compound & space group & theory & computed band-gap energy [eV] & experimental value \\
\hline
fluorite TiO2 & Fm-3m & PBEsol & 1.09 & TiO2 (phase not stated): band gap 3.0 eV (298 K) \\